DFT results

## clean Ru(0001), reaction TiBr4 → TiBr3* + Br* at a full inhibitor layer of (dimethylamino)trimethylsilane (bound by SiMe3(NMe2) → SiC5H14N* + ½ H2; 1.9 per nm²), in-plane cell area 1.57 nm², pressure of the gas 10 Pa
transition-state theory on r2SCAN+rVV10 results
remark: not checked against measurements; from a constrained structure, not a true saddle; the adsorbed precursor is ionized, so this holds only at about one per cell; the inhibitors move aside, over an unknown barrier; the top may be a constrained point on the way into the layer; with estimated vibrations
Ea(from adsorbed state, 400 °C) in the Arrhenius rate law: 0.17 eV
log10 of the attempt frequency for reaction from the adsorbed state in s⁻¹ at 400 °C: 12.8
log10 of the first-order rate constant for reaction of the adsorbed species, in s⁻¹, at 400 °C: 11.6
log10 of the one-way (forward) rate per site in s⁻¹ at 400 °C, with no reverse reaction: 4.0

## clean TiN(100), bis(N,N'-diisopropylacetamidinato)manganese adsorbed on a full inhibitor layer of aniline (bound by aniline → C6H6N* + ½ H2; 4.5 per nm²), in-plane cell area 1.78 nm², pressure of the gas 10 Pa
transition-state theory on r2SCAN+rVV10 results
remark: not checked against measurements; with estimated vibrations
log10 of the equilibrium site occupancy (fraction of sites) by the intact molecule at 250 °C, neglecting reactions: -10.8